{"formula": "Zr3Si2", "sg": "No. 127", "xc": "time-dependent r2SCAN", "main peak of electron energy loss by TDDFT [eV]": 18.3}
{"formula": "GaMg6Li12", "sg": "No. 148", "xc": "time-dependent r2SCAN", "main peak of electron energy loss by TDDFT [eV]": 9.5}
{"formula": "Ti2CN", "sg": "No. 166", "xc": "time-dependent r2SCAN", "main peak of electron energy loss by TDDFT [eV]": 24.5}
{"formula": "Ru2NaK3O8", "sg": "No. 15", "xc": "time-dependent r2SCAN", "main peak of electron energy loss by TDDFT [eV]": 30.1}
{"formula": "Fe6Ge2B", "sg": "No. 189", "xc": "time-dependent r2SCAN", "main peak of electron energy loss by TDDFT [eV]": 22.0}
{"formula": "huanzalaite (WMgO4)", "xc": "time-dependent r2SCAN", "main peak of electron energy loss by TDDFT [eV]": 25.9}
{"formula": "lacunar spinel V4GaS8", "sg": "No. 216", "xc": "time-dependent r2SCAN", "main peak of electron energy loss by TDDFT [eV]": 22.4}
{"formula": "zinc-blende BP", "sg": "F-43m", "xc": "time-dependent LDA", "main peak of electron energy loss by TDDFT [eV]": 23.1}
{"formula": "MgZnSi2P4", "sg": "I-4", "xc": "time-dependent r2SCAN", "main peak of electron energy loss by TDDFT [eV]": 17.3}
{"formula": "wurtzite ZnO", "xc": "time-dependent r2SCAN", "main peak of electron energy loss by TDDFT [eV]": 19.5}
{"formula": "IrCs4O4", "sg": "No. 12", "xc": "time-dependent r2SCAN", "main peak of electron energy loss by TDDFT [eV]": 24.8}
{"formula": "MnMoZr", "sg": "No. 74", "xc": "time-dependent r2SCAN", "main peak of electron energy loss by TDDFT [eV]": 20.2}
{"formula": "MgCr2O4", "sg": "Fd-3m", "xc": "time-dependent r2SCAN", "main peak of electron energy loss by TDDFT [eV]": 25.5}
{"formula": "Mn2TlS4", "sg": "No. 10", "xc": "time-dependent r2SCAN", "main peak of electron energy loss by TDDFT [eV]": 20.2}
{"formula": "Au4Cs3", "sg": "No. 71", "xc": "time-dependent r2SCAN", "main peak of electron energy loss by TDDFT [eV]": 23.3}
{"formula": "GdNpTe4", "sg": "Imm2", "xc": "time-dependent r2SCAN", "main peak of electron energy loss by TDDFT [eV]": 16.4}